crystal & symmetry & system & method & remark & surface formation energy [J/m^2] \\
\hline
MgScAu2 & P63/mmc & (11-20) surface, 11.3 Å film & HSE06 & doubtful: it includes the strain energy of another functional's geometry & 1.22 \\
BaZn2Al (11-20) surface & R-3m & t_film = 6.6 Å & HSE12s & doubtful: it includes the strain energy of another functional's geometry & 0.61 \\